PET-OMAD-S (machine-learned potential) run on Ta5Rh in P4/mmm finished: average volume per atom = 17 Å³/atom
DFT-r2SCAN run on magnesium tin selenide (Mg₄SnSe₅) in Imm2 finished: E_form = -1.2 eV atom⁻¹
DFT-r2SCAN run on intermetallic TaPt₇ in C2/m, neutral O interstitial, 32-site supercell finished: D(E) averaged from about 0.4 eV below to about 0.4 eV above EF = 0.714 states/eV per atom
DFT-PBEsol run on intermetallic AgIn₄Bi in Pm, substitutional Pb on the In site (site 3 of 4), 12.5% Pb-doped (remark: doubtful: the cells may differ in a second way, such as a distortion that only some of them made, so their differences needn't come from the stated change) finished: unit-cell edge length a = 6.719 Å, cell length b = 3.458 Å, c-axis lattice parameter = 6.638 Å, doped-site bond distance d_avg, averaged over the 12 nearest neighbours = 3.488 Å, change in cell volume per atom = 1.601 %